Calculations on the (110) surface plane of Ti2ReBe [P4/mmm] with r²SCAN yield a surface energy γ of 2.7 J m-2. With r2SCAN+U+rVV10, we obtain for the (01-18) surface plane of TlFe(CO3)(SeO3) [R3] (remark: may be polar) a surface energy γ of 0.6 J m-2. With r2SCAN+rVV10, we obtain for the (102) surface plane of Ba3Cu(PF6)8 [Amm2] a surface energy γ of 0.1 J m-2. With r²SCAN, we obtain for the (121) surface of BeAl2O4 [Pnma] a surface energy γ of 2.0 J m-2. With r2SCAN+U+rVV10, we obtain for the (001) surface plane of Fe9O10 [P-1] a surface energy γ of 0.3 J m-2. With r2SCAN+rVV10, we obtain for the (001) surface of KLa4InTe4 [P2/m] a surface energy γ of 0.5 J m-2. Calculations on the (105) surface of AcBiO2Te [I4mm] with r2SCAN+rVV10 yield a surface energy γ of 0.8 J m-2. With r2SCAN+U, we obtain for the (201) surface of KNiBO3 [P213] a surface energy γ of 0.7 J m-2. With r²SCAN, we obtain for the (0001) surface of NaB3C2N2 [P-6] (remark: may be polar) a surface energy γ of 0.4 J m-2. Calculations on the (010) surface plane of Sc4Zr9S24 [C2/m] with r2SCAN+rVV10 yield a surface energy γ of 0.9 J m-2. Calculations on the (001) surface plane of CrWO6 [P-1] (no spin) with r2SCAN+U+rVV10 yield a surface energy γ of 0.3 J m-2. Calculations on the (2-1-12) surface plane of Ca6Y2O9 [P-31m] with r²SCAN yield a surface energy γ of 0.8 J m-2. Calculations on the (11-23) surface plane of CoGa4 [R-3m] (no spin) with r²SCAN yield a surface energy γ of 1.0 J m-2. With r²SCAN, we obtain for the (11-26) surface of ScZr3Fe2Al6 [R3m] a surface energy γ of 1.8 J m-2. Calculations on the (210) surface of Ga4Sb3As [P-43m] with r2SCAN+rVV10 yield a surface energy γ of 0.9 J m-2. With r²SCAN, we obtain for the (211) surface plane of cubic spinel Zn2GeO4 a surface energy γ of 1.3 J m-2. Calculations on the (010) surface plane of Nb2Mo3O14 [Pm] with r²SCAN yield a surface energy γ of 0.8 J m-2. Calculations on the (310) surface plane of SrNd2Os3Si9 [Cm] with r²SCAN yield a surface energy γ of 1.4 J m-2. With r²SCAN, we obtain for the (11-23) surface plane of LiB2 [P6/mmm] (another cut) a surface energy γ of 1.7 J m-2. With r²SCAN, we obtain for the (010) surface plane of orthorhombic LaVO3 (remark: may be polar) a surface energy γ of 1.5 J m-2. Calculations on the (032) surface of Cs12(HF)(SH)6(SeH)4Te [Pm] with r2SCAN+rVV10 yield a surface energy γ of 0.2 J m-2. Calculations on the (112) surface of Na4HgTe2 [P4/mmm] with r2SCAN+rVV10 yield a surface energy γ of 0.3 J m-2. With r2SCAN+rVV10, we obtain for the (010) surface plane of (C3AsN3BrF7)(C3AsN3F8)3 [P1] a surface energy γ of 0.1 J m-2. Calculations on the (103) surface plane of FeCo5Al4 [P4/mmm] with r²SCAN yield a surface energy γ of 2.6 J m-2. Calculations on the (101) surface plane of Zn4PS2Br [I-42m] with r²SCAN yield a surface energy γ of 0.4 J m-2. Calculations on the (112) surface plane of Ta6Ni16Ga4Ge3 [I4/mmm] (no spin) with r²SCAN yield a surface energy γ of 2.1 J m-2. Calculations on the (320) surface plane of Ta3W8N18 [Amm2] with r²SCAN yield a surface energy γ of 2.4 J m-2. Calculations on the (331) surface of half-Heusler TiIrAs [F-43m] with r²SCAN (remark: may be polar) yield a surface energy γ of 2.0 J m-2. Calculations on the (10-10) surface plane of FeMoN2 [P6_3/mmc] with r²SCAN yield a surface energy γ of 2.4 J m-2. With r²SCAN, we obtain for the (110) surface plane of YZrRe2Os2 [Cmc2_1] a surface energy γ of 2.5 J m-2. Calculations on the (001) surface plane of Cu13NiO8 [Cm] with r²SCAN yield a surface energy γ of 0.3 J m-2. With r2SCAN+D4, we obtain for the (10-14) surface plane of CdTe3 [P-3m1] (remark: perhaps lowered by a distortion) a surface energy γ of 0.1 J m-2.